Simulation summary

CaBr2 in Fm-3m by HSE06@PBE → calculated Eg (direct) 5.191 eV